LiZn2AlO4 (space group I-42m) was studied in GGA-PBEsol, where its me* equals 0.32 m₀. MgVO3 (space group Cmcm) was studied in DSH, where its theoretical energy band gap equals 7.05 eV. Within GGA-PBEsol, Al2Ga2S5Se (space group C2) (+0.75% (001) biaxial strain) is found to have a directional harmonic mean hole mass ⟨1/mh*⟩⁻¹ of 0.623 m₀, an E_strain of 1.135 meV/atom and an average in-plane stress (tensile positive) of 1.443 GPa. NaLiSnF6 (space group P312) was studied in PET-OMat-S (machine-learned potential) (remark: without LO-TO splitting), where its maximum zone-center phonon frequency (no LO-TO splitting) equals 530 cm-1. Within r2SCAN+D3(BJ), Sb2S7 (space group P-1) (-2% (001) biaxial strain) is found to have a longest center-to-vertex distance in the Sb coordination polyhedron of 2.582 Å. Ti3MoCN (space group Amm2) was studied in GGA-PBEsol, where its theoretical energy band gap equals 0.00 eV. Si5Ge6C (space group P3m1) (+1.5% uniaxial strain along [0001]) was studied in PET-OMat-S (machine-learned potential), where its E_strain equals 2.221 meV/atom and its uniaxial stress (+ tensile, − compressive) equals 2.334 GPa. PdCo2Ni2Si10 (space group R3m) (at 3 gigapascals) was studied in HSE, where its volume equals 12.9 Å³ per atom. In5Ga3P4As4 (space group Cm) was studied in GGA-PBEsol, where its volume equals 24.6 Å³ per atom. Ba2Pt4Sn3Bi (space group P-4m2) was studied in PET-OMat-S (machine-learned potential), where its ΔEf equals -0.74 eV atom⁻¹. Within HSE, LaY3Zn3Ga (space group R-3m) (25% unlike-species pairs, R-3m ordering) is found to have a near-Fermi-level density of states (DOS, window half-width ≈ 0.4 eV) of 0.657 states/eV per atom. Within HSE, CrTa2CN2 (space group I4/mmm) is found to have a near-Fermi-level density of states (DOS, window half-width ≈ 0.2 eV) of 0.116 states/eV per atom, a spin polarisation near the Fermi level of -15.79 % and a highest spin moment of any atom of 2.849 μB. Within MACE-MPA-0 (machine-learned potential), Na2ScTiO4 (space group P2/m) is found to have a G_VRH of 64.18 GPa, a VRH Young's modulus of 161.4 GPa, a Hill-averaged Poisson ratio of 0.258, an isotropic aggregate VP of 7.322 km s⁻¹, a transverse sound velocity vt of the polycrystalline aggregate of 4.184 km s⁻¹ and a Debye temperature (elastic) of 613.6 K. Within PET-MAD-S 1.6 (machine-learned potential), Hf3Sn (space group Pm-3n) (using the Nb3Sn cell parameters) is found to have a G_VRH of 63.79 GPa, a VRH Young's modulus of 170.3 GPa, a single-crystal elastic constant C11 of 307.3 GPa, a single-crystal elastic constant C12 of 103.8 GPa, a single-crystal elastic constant C44 of 46.23 GPa and a Hill-averaged Poisson ratio of 0.335. TaWCo6 (space group I4mm) was studied in EAM (force field), where its compression modulus equals 210 GPa. Ta2WO8 (space group Cm) was studied in PET-OMat-S (machine-learned potential) (remark: without LO-TO splitting), where its maximum zone-center phonon frequency (no LO-TO splitting) equals 952 cm-1. Within GGA-PBEsol, WMo6 (space group I4/mmm) (remark: doubtful) is found to have a near-Fermi-level density of states (DOS, window half-width ≈ 0.2 eV) of 0.572 states/eV per atom. Within r²SCAN, BaBi2O4 (space group Cmcm) is found to have a theoretical minimum direct band gap of 1.747 eV. Within r²SCAN, Ta2Al3 (space group C2/m) is found to have an a-axis lattice constant of 9.377 Å, a b-axis lattice constant of 3.676 Å, a c lattice constant of 6.466 Å, a density of 8.965 g/cm^3, a mean nearest-neighbour distance of 2.727 Å and a β (conventional cell) of 132.6 °. Within LDA, TlAsP2S6 (space group P21) is found to have a theoretical minimum direct band gap of 2.216 eV. Ag2CuInS4 (space group Ama2) was studied in HSE, where its near-Fermi-level density of states (DOS, window half-width ≈ 0.4 eV) equals 0.516 states/eV per atom. Ir2B3 (space group P63/mmc) was studied in MACE-MPA-0 (machine-learned potential) (remark: doubtful: it relaxed to a cell whose proportions differ from the given one's by over 8%), where its volume equals 9.8 Å³ per atom. Within PET-MAD-S 1.6 (machine-learned potential), Zr5Se4 (space group I4/m) (-1% uniaxial strain along [110]) is found to have a volume of 22.3 Å³ per atom. Within r²SCAN, hexagonal perovskite barium nickelate (+2% biaxial strain in (0001), no Poisson relaxation) is found to have a me* of 1.63 m₀.